Computed values

According to WC, NiPdGeSi in Pm (1 + 1 superlattice) has a near-Fermi-level density of states (DOS, window half-width ≈ 0.4 eV) of 0.308 states/eV per atom.

At the r²SCAN level, Sr2N (distrontium nitride) in R-3m shows a near-Fermi-level density of states (DOS, window half-width ≈ 0.4 eV) of 0.298 states/eV per atom.

At the GGA-PBEsol level, Hf4CN3 in C2/m shows a near-Fermi-level density of states (DOS, window half-width ≈ 0.4 eV) of 0.259 states/eV per atom.

According to PW91, RuOs in P-6m2 (3 + 3 superlattice) has a near-Fermi-level density of states (DOS, window half-width ≈ 0.4 eV) of 0.758 states/eV per atom.

According to SCAN, Co2NiPtCu4 in P4mm (1 + 1 superlattice) has a near-Fermi-level density of states (DOS, window half-width ≈ 0.4 eV) of 0.608 states/eV per atom, a spin polarization near the Fermi level of -44.55 % and a largest single-site spin moment (m_max) of 2.023 μB.

According to WC, CuPt-ordered In2AsSb in R3m has a near-Fermi-level density of states (DOS, window half-width ≈ 0.4 eV) of 0.079 states/eV per atom.

At the BLYP level, MnFeCo2Pt2Ni2 in Pmmm (2 + 2 superlattice) shows a near-Fermi-level density of states (DOS, window half-width ≈ 0.4 eV) of 0.983 states/eV per atom, a spin polarization near the Fermi level of -40.19 % and a largest single-site spin moment (m_max) of 3.391 μB.

At the r²SCAN level, AgCuNiSn in Pm (2 + 2 superlattice) shows a near-Fermi-level density of states (DOS, window half-width ≈ 0.4 eV) of 0.413 states/eV per atom.

At the rSCAN level, GaInNAs in P3m1 shows a near-Fermi-level density of states (DOS, window half-width ≈ 0.4 eV) of 0.280 states/eV per atom.

At the LDA level, FeNiB2 in Amm2 shows a near-Fermi-level density of states (DOS, window half-width ≈ 0.4 eV) of 0.515 states/eV per atom, a spin polarization near the Fermi level of -4.95 % and a largest single-site spin moment (m_max) of 0.458 μB.

According to GGA-PBEsol, LiCdB2 in P-6m2 (3 + 3 superlattice) has a near-Fermi-level density of states (DOS, window half-width ≈ 0.4 eV) of 0.177 states/eV per atom.

According to rev-vdW-DF2, hcp Pt in P63/mmc has a near-Fermi-level density of states (DOS, window half-width ≈ 0.4 eV) of 1.544 states/eV per atom.

According to rSCAN, Ti2TaNbRu4 in P4/mmm (1 + 1 superlattice) has a near-Fermi-level density of states (DOS, window half-width ≈ 0.4 eV) of 0.634 states/eV per atom.

According to rev-vdW-DF2, Au2AlPbO4 in P-6m2 (2 + 2 superlattice) has a near-Fermi-level density of states (DOS, window half-width ≈ 0.4 eV) of 0.251 states/eV per atom.

According to GGA-PBE, Ag2Li4BiSb in P4/mmm (1 + 1 superlattice) (remark: doubtful: the cells may differ in a second way, such as a distortion that only some of them made, so their differences needn't come from the stated change) has a near-Fermi-level density of states (DOS, window half-width ≈ 0.4 eV) of 0.191 states/eV per atom.

At the GGA-PBEsol level, BaTaO3 in Pm-3m (remark: doubtful) shows a near-Fermi-level density of states (DOS, window half-width ≈ 0.4 eV) of 0.226 states/eV per atom.

According to PW91, RuIrCo in P3m1 has a near-Fermi-level density of states (DOS, window half-width ≈ 0.4 eV) of 1.208 states/eV per atom, a spin polarization near the Fermi level of -7.61 % and a largest single-site spin moment (m_max) of 1.218 μB.

At the revPBE level, Be2Fe2CoNiSi2 in P-4m2 (1 + 1 superlattice) shows a near-Fermi-level density of states (DOS, window half-width ≈ 0.4 eV) of 0.331 states/eV per atom.

At the LDA level, Ta4MoWCo2 in P4/mmm (1 + 1 superlattice) shows a near-Fermi-level density of states (DOS, window half-width ≈ 0.4 eV) of 0.821 states/eV per atom, a spin polarization near the Fermi level of 11.56 % and a largest single-site spin moment (m_max) of 0.739 μB.

According to LDA, TaWSi2C4 in I-4 (1 + 1 superlattice) has a near-Fermi-level density of states (DOS, window half-width ≈ 0.4 eV) of 0.550 states/eV per atom.

At the LDA level, NiCuAl in I4mm shows a near-Fermi-level density of states (DOS, window half-width ≈ 0.4 eV) of 0.454 states/eV per atom.

According to GGA-PBEsol, Mo2PtAg in Pmm2 has a near-Fermi-level density of states (DOS, window half-width ≈ 0.4 eV) of 0.694 states/eV per atom.

According to GGA-PBE, Fe2Rh2N in P4/mmm has a near-Fermi-level density of states (DOS, window half-width ≈ 0.4 eV) of 1.006 states/eV per atom, a spin polarization near the Fermi level of -19.58 % and a largest single-site spin moment (m_max) of 2.660 μB.

According to r²SCAN, Pt3PdSi2Ge2 in Pm (1 + 1 superlattice) has a near-Fermi-level density of states (DOS, window half-width ≈ 0.4 eV) of 0.247 states/eV per atom.

According to GGA-PBE, LiAlPI in P6_3mc has a near-Fermi-level density of states (DOS, window half-width ≈ 0.4 eV) of 0.233 states/eV per atom.

According to rSCAN, TiVCo4Sn2 in P4/mmm (1 + 1 superlattice) (remark: doubtful) has a near-Fermi-level density of states (DOS, window half-width ≈ 0.4 eV) of 0.339 states/eV per atom and a spin polarization near the Fermi level of 96.28 %.

According to PBE+D3(BJ), PtPdTe2Se2 in Pm has a near-Fermi-level density of states (DOS, window half-width ≈ 0.4 eV) of 0.392 states/eV per atom.

According to LDA, PdRuNi2Ge2Si2 in Pm (1 + 1 superlattice) has a near-Fermi-level density of states (DOS, window half-width ≈ 0.4 eV) of 0.303 states/eV per atom.

According to GGA-PBEsol, Hf2NbNiSi4 in Pm has a near-Fermi-level density of states (DOS, window half-width ≈ 0.4 eV) of 0.438 states/eV per atom.

According to GGA-PBEsol, PdNiGe2 in Pmn2_1 has a near-Fermi-level density of states (DOS, window half-width ≈ 0.4 eV) of 0.303 states/eV per atom.

According to GGA-PBE, HfTiNbN3 in P3m1 has a near-Fermi-level density of states (DOS, window half-width ≈ 0.4 eV) of 0.381 states/eV per atom.

According to GGA-PBEsol, HfTiTaNbN4 in P2/m (1 + 1 superlattice) has a near-Fermi-level density of states (DOS, window half-width ≈ 0.4 eV) of 0.391 states/eV per atom.